DFT results

metallic rhodium (Rh) (Fm-3m, No. 225), cleavage fracture on a (111) plane decorated with Ru_Rh substitutional defects, Γ_Ru = 4.0 nm⁻² (1 per 4 primitive 2D cells), cell charge q = 0, cleaved between atomic planes spaced by 2.19 Å by PBEsol on rescaled r2SCAN geometries (remark: not checked against measurements; may be of another magnetic state) → change in unrelaxed cleavage energy per Ru atom with respect to the pristine crystal 0.31 eV, σ_max of the rigid traction–separation curve (estimated at the r²SCAN peak position) 39.1 GPa, relative change in peak traction compared with the pure crystal, estimated at the r2SCAN peak opening 3.3 %
iridium (Ir) (Fm-3m, No. 225), cleavage fracture on a (111) plane decorated with Ru_Ir substitutional defects, Γ_Ru = 3.91 nm⁻² (1 per 4 primitive 2D cells), cell charge q = 0, cleaved between atomic planes spaced by 2.22 Å by r2SCAN (remark: not checked against measurements; may be of another magnetic state) → change in unrelaxed cleavage energy per Ru atom with respect to the pristine crystal 0.32 eV, maximum traction under rigid separation 43.6 GPa, relative change in cohesive strength (peak traction) vs. the pure crystal 2.7 %